Calculated properties

1. amorphous Ga-Zn mixed oxide with a molar Ga-to-Zn ratio of 1:5, O atom (bonded to 1 Ga and 3 Zn; 3.68 Å from the defect) at interstitial H (charge -1; as a hydroxyl; nearest metals Zn at 2.5 Å, Zn at 2.6 Å, Zn at 2.7 Å, Zn at 3.0 Å and Zn at 3.0 Å): HSE06 on r2SCAN geometries (remark: such values missed their lab check; a learned potential made the glass; it may ionize in a larger cell; metals trap two of the electrons, and in HSE06 such forms are almost never as stable as charge +1) quadrupole coupling C_Q of ¹⁷O -2.86 MHz
2. [TaF2(OH)4]⁻ anion in water, singlet state, octahedral geometry: ωB97M-V/SMD//B3LYP-D4 with no outer waters lowest Wiberg bond order from Ta to F 0.59, highest Wiberg bond order from Ta to F 0.62, lowest Wiberg bond order from Ta to hydroxide 0.76, highest Wiberg bond order from Ta to hydroxide 0.84
3. La substituting for Zr in an orthorhombic Hf0.5Zr0.5O2 capacitor with W(001) electrodes, host: orthorhombic Hf0.5Zr0.5O2, site coordination: 7 O, separation from the outer electrode plane at interface 2: 8.1 Å, density: 7.5×10¹³ cm⁻²: hybrid DFT (HSE06) (remark: one site in one model; a hybrid's energy for a metal is a doubtful reference; not checked against measurements) formation energy at the electrode's Fermi level (against double hcp La and hcp Zr) 0.24 eV
4. single gas-phase pair of neutral Co and Ni atoms, collision: head-on, energy: CM frame, electronic state: lowest found: scalar-relativistic PBE0 (remark: not checked against measurements) distance of closest approach (at 1000 eV) 0.523 Å, distance of closest approach (at 3000 eV) 0.3733 Å
5. substitutional silicon on the carbon site in the vicinity of the polar-face 4H-SiC/SiO2 interface, SiO2 on C-face 4H-SiC(000-1), interface 2, 0.4 Å deep in the 4H-SiC, site with 4 Si neighbours: hybrid DFT (HSE06) (remark: one site in one model; a metastable level; includes a wider rearrangement of the stack; not converged with the cell's size; this method missed its lab check; includes rebonding) vertical level above valence band of 4H-SiC (charge -2 to -1) 1.74 eV, relaxation energy after the vertical transition (charge -2 to -1) 1.05 eV, mass-weighted displacement ΔQ between the charge states (-1/-2) 12.0 amu^½ Å
6. AlCl3 adsorbed on hydroxylated hexagonal La2O3(0001), with 10.0 OH per nm², coverage 0.83 per nm², intact: r2SCAN+rVV10 (remark: not checked against measurements; partly dissociated, with a bond stretched by over 18%; one of several forms of this termination; counts from the monomer, though the vapour can be largely dimers; the surface is metastable, as it has a lower form; a bond of the surface opens) adsorption energy (negative if bound) -4.06 eV
7. InGaZnO4 in the amorphous phase, Zn atom (bonded to 3 O; to 4 O without the defect; 1.70 Å from the defect) at an O vacancy holding one H (charge -1; as H on metal; the missing O was bonded to 3 In and 1 Zn; nearest metals Zn at 1.5 Å, Zn at 1.7 Å, Zn at 1.8 Å, Zn at 2.4 Å and Zn at 3.2 Å): DFT (r2SCAN) (remark: such values missed their lab check; a learned potential made the glass; metals trap two of the electrons, and in HSE06 such forms are almost never as stable as charge +1; includes a lasting rearrangement of the glass) quadrupole coupling C_Q of ⁶⁷Zn 16.1 MHz, field-gradient asymmetry η 0.76
8. gas-phase dissociative ionization e⁻ + GeH2(NMe2) → GeH(NMe2) + H⁺ + 2 e⁻: ωB97M-V//ωB97X-D3(BJ) (remark: not checked against measurements) thermochemical threshold energy at 0 K 15.09 eV
9. amorphous Si3N4 with surface densities of 4.3 NH2 and 4.3 NH per nm², reaction N-H* + Ru(tmm)(CO)3 → N-Ru(CO)3(tmm·H)* (Ru(tmm)(CO)3 = tricarbonyl(trimethylenemethane)ruthenium) at a full inhibitor layer of acetic acid (bound by AcOH + NH2* → C2H3O2* + NH3; 4.3 per nm²), less one molecule per cell,, 1.16 nm² surface unit cell: ωB97M-V//r2SCAN+rVV10 (remark: not checked against measurements; its edge-sharing tetrahedra may be unusually reactive; one patch of a glass that a learned potential made; the slab has a lower form) reaction energy (from the separated reactants to the adsorbed products) 0.30 eV
10. cubic AlNi (Pm-3m), (320) face, off-axis (110), non-reconstructed, step termination of lowest PBEsol energy at midpoint μ, min. coordination 8 at Al, aluminum surplus of 0.5 atoms/period after accounting for bulk and terraces: LDA on rescaled PBEsol geometries (remark: not checked against measurements) surface energy (chemical potentials midway between the pure elements' limits) 2.0 J/m2
11. clean Ru(0001), reaction F* + SiF3* → SiF4 (ligand's removal by a reducing agent's fragment; following SiF4 → SiF3* + F*; the grafted Si is bonded to three Ru of the surface), surface cell area 1.01 nm²: r2SCAN+rVV10 Si-F distance at the transition state (a bond that the reaction forms) 2.27 Å, Si-Ru distance at the transition state (a bond that the reaction breaks, shortest of 3) 2.83 Å, Si-Ru distance at the transition state (a bond that the reaction breaks, longest of 3) 4.37 Å, F-Ru distance at the transition state (a bond that the reaction breaks, shortest of 4) 2.02 Å, F-Ru distance at the transition state (a bond that the reaction breaks, longest of 4) 3.23 Å, lower bound on the transition state's imaginary frequency 155 cm-1
12. gas-phase dissociation SiH3(OtBu) → SiH3 + OtBu: r2SCAN-D4//ωB97X-D3(BJ) (remark: not checked against measurements) bond dissociation energy at 0 K 4.40 eV
13. zinc-blende AlAs (F-43m), As on Al's site, charge 0: DFT (r2SCAN) (remark: such values missed their lab check) initial-state As 3d binding-energy shift from the perfect crystal (one atom 0.0 Å from the defect's centre) 1.36 eV, initial-state As 3d binding-energy shift from the perfect crystal (mean over 3 atoms 2.6 Å from the defect's centre, the lower in value of 2 sorts there) 0.17 eV, initial-state As 3d binding-energy shift from the perfect crystal (one atom 2.6 Å from the defect's centre, the higher in value of 2 sorts there) 0.25 eV, initial-state As 3d binding-energy shift from the perfect crystal (mean over 3 atoms 4.7 Å from the defect's centre) 0.02 eV
14. LiRh2Ge (Fm-3m): DFT-PBEsol lattice constant a 5.836 Å
15. gaseous WOCl3⁻, triplet, anion of: trichlorooxotungsten: ωB97X-D3(BJ) largest Cl-W-O angle 121 degrees
16. Σ9 (114)[1-10] symmetric tilt grain boundary in L12 Al3Sc: DFT (r2SCAN) radius of the largest interstitial hole, to the nearest nucleus 2.27 Å